First-principles data

Formula & Symmetry & System & Functional & Separation of the neighboring molybdenum atoms pulled apart most under tensile loading to 0% strain [angstrom] & Separation of the neighboring molybdenum atoms pulled apart most under tensile loading to 1% strain [angstrom] & Separation of the neighboring molybdenum atoms pulled apart most under tensile loading to 2.5% strain [angstrom] & Separation of the neighboring molybdenum atoms pulled apart most under tensile loading to 5% strain [angstrom] & Separation of the neighboring molybdenum atoms pulled apart most under tensile loading to 7.5% strain [angstrom] & Separation of the neighboring molybdenum atoms pulled apart most under tensile loading to 10% strain [angstrom] \\
\hline
Mo & Im$\bar{3}$m, cubic & ordered Mn-for-Mo substitution (1 per 16 Mo sites), neutral Mo15Mn cell of symmetry Pm-3m, in tension along [100], other stresses relaxed & r2SCAN & 3.154 & 3.189 & 3.241 & 3.327 & 3.414 & 3.500 \\